Q: What does LDA give for NiNbNO (#129)?
A: The density of states within about 0.2 eV of the Fermi energy is 0.488 states/eV per atom.

Q: What does r2SCAN give for HgCd2Pb2Se5 (#8)?
A: The harmonic mean of the directional hole effective masses is 0.412 m_0.

Task: estimate the PBEsol result for La5Se4S (I4/mmm).
Answer: atomic volume 26.7 Å³ per atom

Q: What does PBEsol give for BeLiNaGeSe4 (#82) (-0.5% uniaxial strain along [001])?
A: The me* is 0.65 m_0.

Q: What does BEEF-vdW give for NaClF (#139) (remark: doubtful: the cell is unstable against strain in DFT)?
A: The C11 is 63.91 GPa, the C12 is 5.80 GPa, the C13 is 7.05 GPa, the C33 is 45.45 GPa and the C44 is -2.13 GPa.

Task: estimate the r2SCAN+D3(BJ) result for VTi3C2P2 (#164) (+1.2% uniaxial strain along [0001]).
Answer: atomic volume 12.0 Å³ per atom

Task: estimate the vdW-DF3-opt2 result for VRb3Te4 (#217).
Answer: me* 0.82 m_0

Task: estimate the r2SCAN result for Cd4HgTe2Se3 (Cm) (+1.5% biaxial strain in the (100) plane).
Answer: atomic volume 32.0 Å³ per atom